Simulation summary

With r2SCAN with HSE06 band edges, we obtain for ZrO2 with a Sn3Ru overlayer (remark: a learned potential made the glass; doubtful) a Schottky barrier height for holes of 3.64 eV.

With r2SCAN with HSE06 band edges, we obtain for Co3Ru on amorphous ZrO2 (remark: a learned potential made the glass; doubtful) a Schottky barrier height for holes of 3.40 eV.

Calculations on Hf0.8In0.2O1.9 deposited on GaN with r2SCAN with hybrid band edges (remark: a learned potential made the glass) yield a valence-band offset ΔEv (barrier for holes) of 1.19 eV.

With r2SCAN with HSE06 band edges, we obtain for Ti3Hf on amorphous HfO2 (remark: a learned potential made the glass; doubtful) a Schottky barrier height for holes of 4.38 eV.

Calculations on Al2O3 with an AgSi overlayer with r2SCAN with HSE06 band edges (remark: a learned potential made the glass; doubtful) yield a Schottky barrier height for holes of 4.24 eV.

Calculations on ZrO2 with an Ag overlayer with r2SCAN with HSE06 band edges (remark: a learned potential made the glass; doubtful) yield a Schottky barrier height for holes of 3.86 eV.

With r2SCAN with HSE06 band edges, we obtain for Al2O3 with a Cr3Mo overlayer (remark: a learned potential made the glass; doubtful) a Schottky barrier height for holes of 4.30 eV.

Calculations on Al2O3 with an Os3Ni overlayer with r2SCAN with HSE06 band edges (remark: a learned potential made the glass; doubtful) yield a Schottky barrier height for holes of 3.88 eV.

Calculations on Al3Pt on amorphous HfO2 with r2SCAN with HSE06 band edges (remark: a learned potential made the glass; doubtful) yield a Schottky barrier height for holes of 4.40 eV.

With r2SCAN with hybrid band edges, we obtain for Be0.4Mg0.6O deposited on GaN (remark: a learned potential made the glass) a valence-band offset ΔEv (barrier for holes) of 1.75 eV.

Calculations on Ta0.9La0.1O2.4 deposited on 4H-SiC with r2SCAN with hybrid band edges (remark: a learned potential made the glass) yield a valence-band offset ΔEv (barrier for holes) of 2.03 eV.

Calculations on Al2O3 with a Sn3Ti overlayer with r2SCAN with HSE06 band edges (remark: a learned potential made the glass; doubtful) yield a Schottky barrier height for holes of 4.22 eV.

With r2SCAN+rVV10 with HSE06 band edges, we obtain for Pbcn W2C(101) on Fm-3m PbS(111) (remark: this method failed a lab check: a barrier's change between two metals on one substrate) a Schottky barrier height for holes of 0.775 eV.

With r2SCAN with HSE06 band edges, we obtain for SiO2 with an Au3La overlayer (remark: a learned potential made the glass; doubtful) a Schottky barrier height for holes of 5.70 eV.

Calculations on V on amorphous HfO2 with r2SCAN with HSE06 band edges (remark: a learned potential made the glass; doubtful) yield a Schottky barrier height for holes of 4.12 eV.

With r2SCAN with HSE06 band edges, we obtain for CoCr on amorphous ZrO2 (remark: a learned potential made the glass; doubtful) a Schottky barrier height for holes of 3.71 eV.

Calculations on SiO2 with a Pt3Cu overlayer with r2SCAN with HSE06 band edges (remark: a learned potential made the glass; doubtful) yield a Schottky barrier height for holes of 4.47 eV.

Calculations on IrTl on amorphous Al2O3 with r2SCAN with HSE06 band edges (remark: a learned potential made the glass; doubtful) yield a Schottky barrier height for holes of 4.32 eV.

With r2SCAN with HSE06 band edges, we obtain for Sn3Zn on amorphous ZrO2 (remark: a learned potential made the glass; doubtful) a Schottky barrier height for holes of 3.70 eV.

With r2SCAN with HSE06 band edges, we obtain for ZrO2 with a HfRu overlayer (remark: a learned potential made the glass; doubtful) a Schottky barrier height for holes of 4.04 eV.

With r2SCAN with HSE06 band edges, we obtain for HfO2 with an IrTa overlayer (remark: a learned potential made the glass; doubtful) a Schottky barrier height for holes of 3.89 eV.

With r2SCAN with HSE06 band edges, we obtain for Al2O3 with a PtSc overlayer (remark: a learned potential made the glass; doubtful) a Schottky barrier height for holes of 4.66 eV.

With r2SCAN with hybrid band edges, we obtain for amorphous P0.6Al0.4O2.1 on 4H-SiC (remark: a learned potential made the glass) a valence-band offset ΔEv (barrier for holes) of 3.00 eV.

With r2SCAN with HSE06 band edges, we obtain for HfO2 with an AuHf overlayer (remark: a learned potential made the glass; doubtful) a Schottky barrier height for holes of 4.28 eV.

Calculations on the β-Ta2N(11-2-1)/cubic PbSe(110) interface with r2SCAN+rVV10 with HSE06 band edges (remark: this method failed a lab check: a barrier's change between two metals on one substrate) yield a Schottky barrier height for holes of 0.415 eV.

With r2SCAN with HSE06 band edges, we obtain for HfSiO4 with a Hf3Si overlayer (remark: a learned potential made the glass; doubtful) a Schottky barrier height for holes of 4.94 eV.

Calculations on Pb(111)/1L BiOCl with r2SCAN+rVV10 with HSE06 band edges (remark: this method failed a lab check: a barrier's change between two contacts, against spectra) yield a Schottky barrier height for holes of 3.86 eV.

Calculations on GaHf on amorphous ZrO2 with r2SCAN with HSE06 band edges (remark: a learned potential made the glass; doubtful) yield a Schottky barrier height for holes of 4.11 eV.

Calculations on Re3Lu on amorphous HfO2 with r2SCAN with HSE06 band edges (remark: a learned potential made the glass; doubtful) yield a Schottky barrier height for holes of 4.38 eV.

With r2SCAN+rVV10 with HSE06 band edges, we obtain for P21/m MoTe2(001) on Fm-3m PbSe(100) (remark: this method failed a lab check: a barrier's change between two metals on one substrate) a Schottky barrier height for holes of -0.0512 eV.

Calculations on amorphous Al0.6Zn0.4O0.95N0.24 on GaN with r2SCAN with hybrid band edges (remark: a learned potential made the glass) yield a valence-band offset ΔEv (barrier for holes) of 0.514 eV.

Calculations on Sr3Hf on amorphous ZrO2 with r2SCAN with HSE06 band edges (remark: a learned potential made the glass; doubtful) yield a Schottky barrier height for holes of 4.36 eV.